Simulation summary

BaTaN₂ (R3̄m, #166)
functional: PBEsol
theoretical band gap: 0.00 eV